Simulation summary

Crystal; Case; Functional; Remark; Result
isolated system of one neutral lanthanum atom and one neutral lutetium atom; lowest of the calculated electronic states; scalar-relativistic r2SCAN; -; "highest occupied molecular orbital (HOMO) energy at r = 1.5 Å -3.41 eV; highest occupied molecular orbital (HOMO) energy at r = 1.6 Å -2.99 eV; highest occupied molecular orbital (HOMO) energy at r = 1.8 Å -2.53 eV; highest occupied molecular orbital (HOMO) energy at r = 2 Å -2.55 eV; highest occupied molecular orbital (HOMO) energy at r = 2.2 Å -2.74 eV; highest occupied molecular orbital (HOMO) energy at r = 2.4 Å -2.86 eV"
isolated system of one neutral fluorine atom and one neutral cadmium atom; lowest of the calculated electronic states; scalar-relativistic r2SCAN; -; "highest occupied molecular orbital (HOMO) energy at r = 0.5 Å -3.64 eV; highest occupied molecular orbital (HOMO) energy at r = 0.6 Å -3.27 eV; highest occupied molecular orbital (HOMO) energy at r = 0.7 Å -2.59 eV; highest occupied molecular orbital (HOMO) energy at r = 0.8 Å -2.44 eV; highest occupied molecular orbital (HOMO) energy at r = 0.9 Å -2.34 eV; highest occupied molecular orbital (HOMO) energy at r = 1 Å -2.24 eV"
isolated system of one neutral cadmium atom and one neutral lutetium atom; lowest of the calculated electronic states; scalar-relativistic r2SCAN; -; "highest occupied molecular orbital (HOMO) energy at r = 1.5 Å -4.27 eV; highest occupied molecular orbital (HOMO) energy at r = 1.6 Å -4.16 eV; highest occupied molecular orbital (HOMO) energy at r = 1.8 Å -3.88 eV; highest occupied molecular orbital (HOMO) energy at r = 2 Å -3.65 eV; highest occupied molecular orbital (HOMO) energy at r = 2.2 Å -3.83 eV; highest occupied molecular orbital (HOMO) energy at r = 2.4 Å -3.66 eV"
isolated system of one neutral iron atom and one neutral cesium atom; lowest of the calculated electronic states; scalar-relativistic r2SCAN; -; "highest occupied molecular orbital (HOMO) energy at r = 0.7 Å -2.32 eV; highest occupied molecular orbital (HOMO) energy at r = 0.8 Å -3.86 eV; highest occupied molecular orbital (HOMO) energy at r = 0.9 Å -3.68 eV; highest occupied molecular orbital (HOMO) energy at r = 1 Å -3.87 eV; highest occupied molecular orbital (HOMO) energy at r = 1.1 Å -4.73 eV; highest occupied molecular orbital (HOMO) energy at r = 1.2 Å -5.06 eV"
isolated system of one neutral antimony atom and one neutral lutetium atom; lowest of the calculated electronic states; scalar-relativistic r2SCAN; -; "highest occupied molecular orbital (HOMO) energy at r = 0.9 Å -4.84 eV; highest occupied molecular orbital (HOMO) energy at r = 1 Å -4.63 eV; highest occupied molecular orbital (HOMO) energy at r = 1.1 Å -3.85 eV; highest occupied molecular orbital (HOMO) energy at r = 1.2 Å -4.54 eV; highest occupied molecular orbital (HOMO) energy at r = 1.3 Å -4.30 eV; highest occupied molecular orbital (HOMO) energy at r = 1.4 Å -3.75 eV"
isolated system of one neutral vanadium atom and one neutral xenon atom; lowest of the calculated electronic states; scalar-relativistic r2SCAN; -; "highest occupied molecular orbital (HOMO) energy at r = 0.7 Å -3.95 eV; highest occupied molecular orbital (HOMO) energy at r = 0.8 Å -3.82 eV; highest occupied molecular orbital (HOMO) energy at r = 0.9 Å -4.04 eV; highest occupied molecular orbital (HOMO) energy at r = 1 Å -4.58 eV; highest occupied molecular orbital (HOMO) energy at r = 1.1 Å -4.38 eV; highest occupied molecular orbital (HOMO) energy at r = 1.2 Å -4.13 eV"
isolated system of one neutral cobalt atom and one neutral iodine atom; lowest of the calculated electronic states; scalar-relativistic r2SCAN; -; "highest occupied molecular orbital (HOMO) energy at r = 1.3 Å -5.60 eV; highest occupied molecular orbital (HOMO) energy at r = 1.4 Å -4.98 eV; highest occupied molecular orbital (HOMO) energy at r = 1.5 Å -4.51 eV; highest occupied molecular orbital (HOMO) energy at r = 1.6 Å -4.79 eV; highest occupied molecular orbital (HOMO) energy at r = 1.8 Å -4.69 eV; highest occupied molecular orbital (HOMO) energy at r = 2 Å -4.67 eV"
an isolated pair of neutral C and Sc atoms; lowest electronic state found; scalar-relativistic r2SCAN; -; "highest occupied molecular orbital (HOMO) energy at r = 0.35 Å -4.31 eV; highest occupied molecular orbital (HOMO) energy at r = 0.4 Å -3.44 eV; highest occupied molecular orbital (HOMO) energy at r = 0.45 Å -2.15 eV; highest occupied molecular orbital (HOMO) energy at r = 0.5 Å -1.22 eV; highest occupied molecular orbital (HOMO) energy at r = 0.6 Å -2.48 eV; highest occupied molecular orbital (HOMO) energy at r = 0.7 Å -2.54 eV"
isolated system of one neutral nitrogen atom and one neutral xenon atom; lowest of the calculated electronic states; scalar-relativistic r2SCAN; -; "highest occupied molecular orbital (HOMO) energy at r = 0.5 Å -3.08 eV; highest occupied molecular orbital (HOMO) energy at r = 0.6 Å -2.75 eV; highest occupied molecular orbital (HOMO) energy at r = 0.7 Å -2.56 eV; highest occupied molecular orbital (HOMO) energy at r = 0.8 Å -4.22 eV; highest occupied molecular orbital (HOMO) energy at r = 0.9 Å -4.82 eV; highest occupied molecular orbital (HOMO) energy at r = 1 Å -4.60 eV"
isolated system of one neutral strontium atom and one neutral xenon atom; lowest of the calculated electronic states; scalar-relativistic r2SCAN; -; "highest occupied molecular orbital (HOMO) energy at r = 0.8 Å -3.06 eV; highest occupied molecular orbital (HOMO) energy at r = 0.9 Å -2.75 eV; highest occupied molecular orbital (HOMO) energy at r = 1 Å -2.39 eV; highest occupied molecular orbital (HOMO) energy at r = 1.1 Å -2.01 eV; highest occupied molecular orbital (HOMO) energy at r = 1.2 Å -2.74 eV; highest occupied molecular orbital (HOMO) energy at r = 1.3 Å -3.33 eV"
isolated system of one neutral aluminum atom and one neutral antimony atom; lowest of the calculated electronic states; scalar-relativistic r2SCAN; -; "highest occupied molecular orbital (HOMO) energy at r = 0.2 Å -4.02 eV; highest occupied molecular orbital (HOMO) energy at r = 0.25 Å -4.05 eV; highest occupied molecular orbital (HOMO) energy at r = 0.3 Å -6.31 eV; highest occupied molecular orbital (HOMO) energy at r = 0.35 Å -3.08 eV; highest occupied molecular orbital (HOMO) energy at r = 0.45 Å -1.88 eV; highest occupied molecular orbital (HOMO) energy at r = 0.5 Å -2.24 eV"
an isolated pair of neutral Ne and Al atoms; lowest electronic state found; scalar-relativistic r2SCAN; the basis may hold a barely bound electron too tightly; highest occupied molecular orbital (HOMO) energy at r = 0.125 Å -0.88 eV
isolated system of one neutral helium atom and one neutral arsenic atom; lowest of the calculated electronic states; scalar-relativistic r2SCAN; -; "highest occupied molecular orbital (HOMO) energy at r = 0.3 Å -6.93 eV; highest occupied molecular orbital (HOMO) energy at r = 0.35 Å -6.88 eV; highest occupied molecular orbital (HOMO) energy at r = 0.4 Å -6.76 eV; highest occupied molecular orbital (HOMO) energy at r = 0.45 Å -6.58 eV; highest occupied molecular orbital (HOMO) energy at r = 0.5 Å -6.37 eV; highest occupied molecular orbital (HOMO) energy at r = 0.6 Å -5.97 eV"
isolated system of one neutral bromine atom and one neutral platinum atom; lowest of the calculated electronic states; scalar-relativistic r2SCAN; -; "highest occupied molecular orbital (HOMO) energy at r = 0.8 Å -3.49 eV; highest occupied molecular orbital (HOMO) energy at r = 0.9 Å -5.65 eV; highest occupied molecular orbital (HOMO) energy at r = 1 Å -5.91 eV; highest occupied molecular orbital (HOMO) energy at r = 1.1 Å -5.44 eV; highest occupied molecular orbital (HOMO) energy at r = 1.2 Å -5.23 eV; highest occupied molecular orbital (HOMO) energy at r = 1.3 Å -5.10 eV"
isolated system of one neutral calcium atom and one neutral gold atom; lowest of the calculated electronic states; scalar-relativistic r2SCAN; -; "highest occupied molecular orbital (HOMO) energy at r = 1.3 Å -2.73 eV; highest occupied molecular orbital (HOMO) energy at r = 1.4 Å -2.62 eV; highest occupied molecular orbital (HOMO) energy at r = 1.5 Å -2.50 eV; highest occupied molecular orbital (HOMO) energy at r = 1.6 Å -2.86 eV; highest occupied molecular orbital (HOMO) energy at r = 1.8 Å -2.99 eV; highest occupied molecular orbital (HOMO) energy at r = 2 Å -3.14 eV"
isolated system of one neutral lithium atom and one neutral beryllium atom; lowest of the calculated electronic states; scalar-relativistic r2SCAN; -; "highest occupied molecular orbital (HOMO) energy at r = 0.05 Å -9.19 eV; highest occupied molecular orbital (HOMO) energy at r = 0.07 Å -9.32 eV; highest occupied molecular orbital (HOMO) energy at r = 0.1 Å -9.42 eV; highest occupied molecular orbital (HOMO) energy at r = 0.125 Å -8.30 eV; highest occupied molecular orbital (HOMO) energy at r = 0.15 Å -7.92 eV; highest occupied molecular orbital (HOMO) energy at r = 0.2 Å -7.32 eV"